Computed values

Calculations on the N$_{O}$-N$_{O}$ associate in m-hafnium oxide (ground-state configuration in each charge state) with r²SCAN (remark: the supercell may bias an open shell's anisotropy; not checked against measurements) yield a lowest principal value of the defect elastic dipole, q = +3, Fermi energy at the valence-band maximum (expansion positive) of 0.4 eV, a second-largest principal value of the elastic dipole tensor P$_{ij}$ at q = +3 with the Fermi level at the valence band edge (positive sign for expansion) of 8.0 eV and a largest principal value of the elastic dipole tensor in charge state +3 with the Fermi level at the VBM (positive for lattice expansion) of 8.8 eV.
With r²SCAN, we obtain for Ca on Al's site next to a vacancy of O in alpha-Al2O3 (space group R-3c) (in its lowest form at each charge) (remark: not checked against measurements) a lowest principal value of the defect elastic dipole, q = -1, Fermi energy at the valence-band maximum (expansion positive) of 4.9 eV, a second-largest principal value of the elastic dipole tensor P$_{ij}$ at q = -1 with the Fermi level at the valence band edge (positive sign for expansion) of 20.3 eV and a largest principal value of the elastic dipole tensor in charge state -1 with the Fermi level at the VBM (positive for lattice expansion) of 21.2 eV.
Calculations on the Al$_{Si}$-H$_{i}$ associate in α-quartz silica (ground-state configuration in each charge state) with HSE (remark: not checked against measurements) yield a minimum principal component of the elastic dipole tensor for q = 0 (positive = expansive) of 0.9 eV, a P$_2$ (q = 0), elastic dipole tensor eigenvalue with P$_1$ ≤ P$_2$ ≤ P$_3$ (positive for expansion) of 2.2 eV and a P$_1$ in the 0 charge state (elastic dipole principal values ordered P$_1$ ≥ P$_2$ ≥ P$_3$, positive for dilatation of the crystal) of 4.2 eV.
With HSE, we obtain for the B$_{Si}$-C$_{i}$ associate in 4H-silicon carbide (ground-state configuration in each charge state) (remark: not checked against measurements) a minimum principal component of the elastic dipole tensor for q = 0 (positive = expansive) of -6.2 eV, a P$_2$ (q = 0), elastic dipole tensor eigenvalue with P$_1$ ≤ P$_2$ ≤ P$_3$ (positive for expansion) of -4.3 eV and a P$_1$ in the 0 charge state (elastic dipole principal values ordered P$_1$ ≥ P$_2$ ≥ P$_3$, positive for dilatation of the crystal) of 22.3 eV.
Calculations on the Ca$_{Ga}$-Be$_{i}$ associate in wurtzite gallium nitride (space group P6$_3$mc) (ground-state configuration in each charge state) with DD-r2SCAN (remark: not checked against measurements) yield a lowest principal value of the defect elastic dipole, q = +1, Fermi energy at the valence-band maximum (expansion positive) of 19.5 eV, a second-largest principal value of the elastic dipole tensor P$_{ij}$ at q = +1 with the Fermi level at the valence band edge (positive sign for expansion) of 19.7 eV and a largest principal value of the elastic dipole tensor in charge state +1 with the Fermi level at the VBM (positive for lattice expansion) of 25.8 eV.
With DD-r2SCAN, we obtain for the Mg$_{Al}$-S$_{N}$ associate in wurtzite aluminum nitride (ground-state configuration in each charge state) (remark: not checked against measurements) a lowest principal value of the defect elastic dipole, q = +1, Fermi energy at the valence-band maximum (expansion positive) of 19.4 eV, a second-largest principal value of the elastic dipole tensor P$_{ij}$ at q = +1 with the Fermi level at the valence band edge (positive sign for expansion) of 22.9 eV and a largest principal value of the elastic dipole tensor in charge state +1 with the Fermi level at the VBM (positive for lattice expansion) of 24.7 eV.
Calculations on Ga on Ge's site next to Ga on Ge's site in rutile GeO2 (space group P42/mnm) (in its lowest form at each charge) with DD-r2SCAN (remark: the pair may not be bound; not checked against measurements) yield a lowest principal value of the defect elastic dipole, q = -2, Fermi energy at the valence-band maximum (expansion positive) of 11.2 eV, a second-largest principal value of the elastic dipole tensor P$_{ij}$ at q = -2 with the Fermi level at the valence band edge (positive sign for expansion) of 11.8 eV and a largest principal value of the elastic dipole tensor in charge state -2 with the Fermi level at the VBM (positive for lattice expansion) of 13.8 eV.
Calculations on Ge on Zr's site next to Y on Zr's site in monoclinic ZrO2 (space group P21/c) (in its lowest form at each charge) with HSE (remark: not checked against measurements) yield a lowest principal value of the defect elastic dipole, q = -1, Fermi energy at the valence-band maximum (expansion positive) of -7.4 eV, a second-largest principal value of the elastic dipole tensor P$_{ij}$ at q = -1 with the Fermi level at the valence band edge (positive sign for expansion) of 2.2 eV and a largest principal value of the elastic dipole tensor in charge state -1 with the Fermi level at the VBM (positive for lattice expansion) of 10.4 eV.
With r²SCAN, we obtain for the Al$_{C}$-N$_{C}$ associate in carbon (C) (space group Fd-3m) (ground-state configuration in each charge state) a minimum principal component of the elastic dipole tensor for q = 0 (positive = expansive) of 24.8 eV, a P$_2$ (q = 0), elastic dipole tensor eigenvalue with P$_1$ ≤ P$_2$ ≤ P$_3$ (positive for expansion) of 27.8 eV and a P$_1$ in the 0 charge state (elastic dipole principal values ordered P$_1$ ≥ P$_2$ ≥ P$_3$, positive for dilatation of the crystal) of 27.8 eV.
With r²SCAN, we obtain for the Mg$_{Si}$-Mg$_{Si}$ associate in β-silicon nitride (ground-state configuration in each charge state) (remark: not checked against measurements) a lowest principal value of the defect elastic dipole, q = -2, Fermi energy at the valence-band maximum (expansion positive) of 16.9 eV, a second-largest principal value of the elastic dipole tensor P$_{ij}$ at q = -2 with the Fermi level at the valence band edge (positive sign for expansion) of 24.2 eV and a largest principal value of the elastic dipole tensor in charge state -2 with the Fermi level at the VBM (positive for lattice expansion) of 33.8 eV.
Calculations on the N$_{O}$-Zn$_{Ga}$ associate in beta-gallium oxide (ground-state configuration in each charge state) with HSE (remark: the pair may not be bound; not checked against measurements) yield a lowest principal value of the defect elastic dipole, q = -2, Fermi energy at the valence-band maximum (expansion positive) of 8.9 eV, a second-largest principal value of the elastic dipole tensor P$_{ij}$ at q = -2 with the Fermi level at the valence band edge (positive sign for expansion) of 10.6 eV and a largest principal value of the elastic dipole tensor in charge state -2 with the Fermi level at the VBM (positive for lattice expansion) of 11.0 eV.
Calculations on the Ca$_{La}$-Hf$_{Al}$ associate in rhombohedral lanthanum aluminate (ground-state configuration in each charge state) with r²SCAN (remark: rough, as the host's stress is far from linear; depends on the cell's size; not checked against measurements) yield a minimum principal component of the elastic dipole tensor for q = 0 (positive = expansive) of 5.7 eV, a P$_2$ (q = 0), elastic dipole tensor eigenvalue with P$_1$ ≤ P$_2$ ≤ P$_3$ (positive for expansion) of 14.6 eV and a P$_1$ in the 0 charge state (elastic dipole principal values ordered P$_1$ ≥ P$_2$ ≥ P$_3$, positive for dilatation of the crystal) of 27.5 eV.